First-principles data

- Ca2Cu4Si3P in P4mm, substitutional C on the P site, 1-in-4 replacement: r2SCAN meta-GGA substitutional energy 3.09 eV
- Ti2IrO5(001) surface in C2/m, film thickness 9.7 Å: vdW-DF2 ionisation energy 4.54 eV
- TiMoN in P4/nmm, neutral Ti-site vacancy, 24 atoms per supercell, pure elements as reference: LAK (remark: doubtful: it includes the strain energy of another functional's geometry) defect formation energy 3.75 eV
- ZrSiO4 in I41/amd, substitutional Fe on the Zr site, 1-in-6 replacement: r2SCAN meta-GGA a-axis length 6.579 Å, unit-cell parameter c 6.002 Å, ⟨dNN⟩ (dopant site, 8-fold coordination) 2.196 Å, relative change in volume per atom -1.114 %
- Ca2YAg in P4mm, neutral Ag-site vacancy, 32 atoms per supercell, pure elements as reference: MS-B86bl (remark: doubtful: it includes the strain energy of another functional's geometry) defect formation energy 1.32 eV
- Ba2MgN6Ge6O6 in R-3: DFT (PBEsol) volume per atom 14.7 Å³ per atom
- Ta2VFe in P4/mmm, (110) surface, 8.7 Å film: DFT-LDA electronic DOS in a window of about ±0.2 eV centered on the Fermi energy 1.204 states/eV per atom, highest spin moment of any atom 0.000 μB
- In2TaNbN4 in P-6m2, neutral In-site vacancy, simulation box of 32 atoms: DFT (PBEsol) electronic DOS in a window of about ±0.4 eV centered on the Fermi energy 0.303 states/eV per atom
- NbO2I, sheet: HSEsol ionisation energy 6.35 eV
- Ge2O3, neutral Ge vacancy (3-fold site) in a sheet, 30-atom cell: r2SCAN meta-GGA E_vac − E_CBM 2.53 eV
- La5AgTe8 in I-4, neutral Te-site vacancy (site 1 of 2), simulation box of 28 atoms: r2SCAN meta-GGA average outward displacement of the defect's nearest neighbors 0.124 Å, maximum change in position of a host atom 2.142 Å
- InGaTe(11-20) surface in P3m1, film thickness 8.3 Å: HSE06 hybrid DFT calculated band gap 0.00 eV
- Na3BrI2(110) surface in I4/mmm, film thickness 6.3 Å: DFT (PBEsol) E_vac − E_CBM 2.25 eV
- Au3TaS4 in P-43m: DFT (PBEsol) frequency of the highest optical mode at Γ in the computed cell 379.2 1/cm, Poisson's ratio νH in the Hill approximation 0.285, polycrystalline longitudinal elastic wave velocity vl 3.069 km s⁻¹, vt (polycrystal) 1.684 km s⁻¹, Debye temperature from elastic constants 190.7 K
- TiNb2C2 in C2/c, substitutional Zr on the Ti site, 1-in-6 replacement: vdW-DF electronic DOS in a window of about ±0.4 eV centered on the Fermi energy 0.521 states/eV per atom
- Li3MoO3F3 in R3: HSE06 hybrid DFT calculated band gap 5.74 eV
- Nb2W3Mo6 in C2/m: r2SCAN meta-GGA a-axis length 28.61 Å, unit cell dimension b 4.501 Å, unit-cell parameter c 2.759 Å, mass density 12.30 g/cc, average nearest-neighbor distance ⟨dNN⟩ 2.726 Å, lattice parameter β (conventional cell) 93.64 °
- Sr3Cu2Fe2As4 in P-3m1, neutral Cu-site vacancy, 33 atoms per supercell, pure elements as reference: HSE06 hybrid DFT (remark: doubtful: it includes the strain energy of another functional's geometry) defect formation energy 0.64 eV
- Ru3PtAl4(11-20) surface in R-3m, film thickness 10.5 Å: DFT (PBEsol) work function 4.83 eV
- Ba3Pb5Si4O16 in Pm: r2SCAN meta-GGA (remark: doubtful: the cell and its end members may not have kept one structure) Ba2SiO4–Pb2SiO4 mixing energy (Pnma endmembers as reference) -16.50 meV atom⁻¹
- Nb5W4 in I4/mmm, substitutional Hf on the Nb site (8-fold site), 1-in-15 replacement: SevenNet-l3i5 (machine-learned potential) substitutional energy 0.25 eV
- MgNi2AuN in P4/mmm: r²SCAN+rVV10 electronic DOS in a window of about ±0.4 eV centered on the Fermi energy 0.605 states/eV per atom
- Sr5Au2Ag in Fmmm, substitutional In on the Au site, 1-in-8 replacement: optB86b-vdW (remark: doubtful: it includes the strain energy of another functional's geometry) substitutional energy 1.12 eV
- LaCoZn in P-62m: DFT (PBEsol) elastic stiffness coefficient c33 128.9 GPa, elastic stiffness coefficient c44 45.55 GPa, Poisson's ratio νH in the Hill approximation 0.340, polycrystalline longitudinal elastic wave velocity vl 3.937 km s⁻¹, vt (polycrystal) 1.936 km s⁻¹, Debye temperature from elastic constants 245.4 K